{"formula": "gaseous AlH2(CH2CHCH2)", "xc": "ωB97X-D3(BJ)", "electric dipole moment [D]": 1.61}
{"formula": "an isolated pair of neutral Rb and Y atoms", "case": "lowest electronic state found, positive if the Y end is positive", "xc": "scalar-relativistic r2SCAN", "μ(R = 2.2 Å) [D]": -3.49, "μ(R = 2.4 Å) [D]": -4.34, "μ(R = 2.6 Å) [D]": -5.02, "μ(R = 2.8 Å) [D]": -5.49, "μ(R = 3 Å) [D]": -5.86, "μ(R = 3.25 Å) [D]": -6.30}
{"formula": "titanium–nickel neutral-atom pair in isolation", "case": "lowest electronic state found, positive if the Ni end is positive", "xc": "scalar-relativistic r2SCAN", "μ(R = 0.2 Å) [D]": 1.54, "μ(R = 0.25 Å) [D]": 0.84, "μ(R = 0.3 Å) [D]": 0.22, "μ(R = 0.35 Å) [D]": 0.63, "μ(R = 0.4 Å) [D]": -1.21, "μ(R = 0.45 Å) [D]": -2.86}
{"formula": "zinc–hafnium neutral-atom pair in isolation", "case": "lowest electronic state found, positive if the Hf end is positive", "xc": "scalar-relativistic r2SCAN", "μ(R = 1.4 Å) [D]": 2.59, "μ(R = 1.5 Å) [D]": 2.53, "μ(R = 1.6 Å) [D]": 2.41, "μ(R = 1.8 Å) [D]": 2.09, "μ(R = 2 Å) [D]": 1.81, "μ(R = 2.2 Å) [D]": 0.45}
{"formula": "gaseous SiH3(hfac)", "case": "hfac: hexafluoroacetylacetonato", "xc": "PBE0-D3(BJ)", "molecular dipole moment [D]": 0.81, "energy of the highest occupied molecular orbital [eV]": -8.46, "calculated ε_LUMO − ε_HOMO [eV]": 5.50, "zero-point vibrational energy [kJ mol⁻¹]": 244.7, "absolute entropy at 298 K (standard state) [J/(mol K)]": 498, "harmonic wavenumber of the strongest infrared band [cm-1]": 1243}
{"formula": "gaseous CrS3", "case": "name: chromium trisulfide", "xc": "ωB97M-V without VV10//ωB97X-D3(BJ)", "remark": "spin-contaminated", "electric dipole moment [D]": 0.75}
{"formula": "gaseous ZrI3", "xc": "PBE0-D3(BJ)", "μ [D]": 0.01, "HOMO level [eV]": -6.23, "calculated HOMO–LUMO separation [eV]": 3.33, "ZPE [kJ mol⁻¹]": 4.8, "standard molar entropy S°_m(298 K) [J/(mol K)]": 391}
{"formula": "gaseous Mo(PF3)4", "case": "name: tetrakis(trifluorophosphine)molybdenum", "xc": "ωB97M-V without VV10//ωB97X-D3(BJ)", "electric dipole moment [D]": 3.81}
{"formula": "gaseous ScCl3(thf)", "case": "thf: tetrahydrofuran", "xc": "PBE0-D3(BJ)", "molecular dipole moment [D]": 7.38, "energy of the highest occupied molecular orbital [eV]": -8.45, "calculated ε_LUMO − ε_HOMO [eV]": 7.08, "zero-point vibrational energy [kJ mol⁻¹]": 322.9, "absolute entropy at 298 K (standard state) [J/(mol K)]": 473, "harmonic wavenumber of the strongest infrared band [cm-1]": 454}
{"formula": "gaseous RhHCl", "case": "name: chlorohydridorhodium", "xc": "ωB97M-V without VV10//ωB97X-D3(BJ)", "electric dipole moment [D]": 4.45}
{"formula": "gaseous GeH(NMe2)", "case": "name: (dimethylamido)hydridogermanium", "xc": "ωB97M-V without VV10//ωB97X-D3(BJ)", "electric dipole moment [D]": 1.48}
{"formula": "gaseous TaF5(OMe2)", "xc": "PBE0-D3(BJ)", "molecular dipole moment [D]": 5.11, "energy of the highest occupied molecular orbital [eV]": -9.54, "calculated ε_LUMO − ε_HOMO [eV]": 7.92, "zero-point vibrational energy [kJ mol⁻¹]": 246.2, "absolute entropy at 298 K (standard state) [J/(mol K)]": 463, "harmonic wavenumber of the strongest infrared band [cm-1]": 641}
{"formula": "gaseous Ru(CO)4(NCMe)", "case": "NCMe: acetonitrile", "xc": "PBE0-D3(BJ)", "molecular dipole moment [D]": 7.34, "energy of the highest occupied molecular orbital [eV]": -6.16, "calculated ε_LUMO − ε_HOMO [eV]": 5.01, "zero-point vibrational energy [kJ mol⁻¹]": 210.5, "absolute entropy at 298 K (standard state) [J/(mol K)]": 498, "harmonic wavenumber of the strongest infrared band [cm-1]": 2066}
{"formula": "gaseous P(OSiMe3)3", "xc": "PBE0-D3(BJ)", "molecular dipole moment [D]": 1.69, "energy of the highest occupied molecular orbital [eV]": -6.57, "calculated ε_LUMO − ε_HOMO [eV]": 6.24, "zero-point vibrational energy [kJ mol⁻¹]": 915.4, "absolute entropy at 298 K (standard state) [J/(mol K)]": 745, "harmonic wavenumber of the strongest infrared band [cm-1]": 934}
{"formula": "gaseous SiCpCl", "case": "name: chloro(cyclopentadienyl)silicon", "xc": "ωB97M-V without VV10//ωB97X-D3(BJ)", "electric dipole moment [D]": 2.29}
{"formula": "gaseous AlH2Cp", "xc": "ωB97X-D3(BJ)", "electric dipole moment [D]": 1.88}